Calculated properties

Calculations on a free-standing (11-20) film of 5 cation layers cut from α (corundum, R-3c) Ga2O3 (indexed on a 5.0 × 5.0 × 13.4 Å cell, bare) with r2SCAN+rVV10 (remark: not checked against measurements) yield a mean cation q_Bader (cation layer 1 from the surface, two-face average) of 1.91 e, a mean cation q_Bader (cation layer 2 from the surface, two-face average) of 1.97 e and a mean cation q_Bader (cation layer 3 from the surface, two-face average) of 1.97 e.
Calculations on a free-standing (-111) slab of monoclinic (P21/c) ZrO2 with 5 cation layers (with 6 H2O taken up on each face per 44 Å² cell) with r2SCAN+rVV10 (remark: not checked against measurements) yield a mean cation q_Bader (cation layer 1 from the surface, two-face average) of 2.68 e, a mean cation q_Bader (cation layer 2 from the surface, two-face average) of 2.67 e and a mean cation q_Bader (cation layer 3 from the surface, two-face average) of 2.68 e.
Calculations on a freestanding rutile-type SnO2 (P42/mnm) nanosheet with (001) faces and a thickness of 5 cation layers (bare) with r2SCAN+rVV10 (remark: not checked against measurements) yield a mean cation q_Bader (cation layer 1 from the surface, two-face average) of 2.34 e, a mean cation q_Bader (cation layer 2 from the surface, two-face average) of 2.57 e and a mean cation q_Bader (cation layer 3 from the surface, two-face average) of 2.59 e.
Calculations on a freestanding Hf0.5Zr0.5O2 membrane with (001) faces and 2 cation layers, derived from the tetragonal P42/nmc polymorph (indexed on a 3.6 × 3.6 × 5.2 Å cell, Hf and Zr in alternate planes, bare, held to its symmetry) with r2SCAN+rVV10 (remark: not checked against measurements; keeps its phase only while its symmetry is held) yield a mean cation q_Bader (cation layer 1 from the surface, two-face average) of 2.59 e.
With r2SCAN+rVV10, we obtain for a free-standing (100)-oriented film of polar orthorhombic HfO2 (Pmn21, 3 cation layers thick) (indexed on a 3.4 × 5.1 × 3.8 Å cell, bare) (remark: not checked against measurements; it may have no barrier to the lower form; only metastable) a mean cation q_Bader (cation layer 1 from the surface, two-face average) of 2.57 e and a mean cation q_Bader (cation layer 2 from the surface, two-face average) of 2.64 e.
With r2SCAN+rVV10, we obtain for a free-standing wurtzite (P6_3mc) AlN(10-10) slab with 7 cation layers (bare) (remark: not checked against measurements) a mean cation q_Bader (cation layer 1 from the surface, two-face average) of 2.38 e, a mean cation q_Bader (cation layer 2 from the surface, two-face average) of 2.41 e, a mean cation q_Bader (cation layer 3 from the surface, two-face average) of 2.42 e and a mean cation q_Bader (cation layer 4 from the surface, two-face average) of 2.42 e.
Calculations on a free-standing (100) film of 3 cation layers cut from body-centred tetragonal (P42/mnm) ZnO (indexed on a 5.5 × 5.5 × 3.3 Å cell, bare) with r2SCAN+rVV10 (remark: not checked against measurements) yield a mean cation q_Bader (cation layer 1 from the surface, two-face average) of 1.25 e and a mean cation q_Bader (cation layer 2 from the surface, two-face average) of 1.26 e.
With r2SCAN+rVV10, we obtain for a free-standing (110) film of 12 cation layers cut from anatase (I41/amd) TiO2 (with 1 H2O taken up on each face per 25 Å² cell) (remark: not checked against measurements) a mean cation q_Bader (cation layer 1 from the surface, two-face average) of 2.31 e, a mean cation q_Bader (cation layer 2 from the surface, two-face average) of 2.33 e, a mean cation q_Bader (cation layer 3 from the surface, two-face average) of 2.36 e, a mean cation q_Bader (cation layer 4 from the surface, two-face average) of 2.35 e, a mean cation q_Bader (cation layer 5 from the surface, two-face average) of 2.36 e and a mean cation q_Bader (cation layer 6 from the surface, two-face average) of 2.36 e.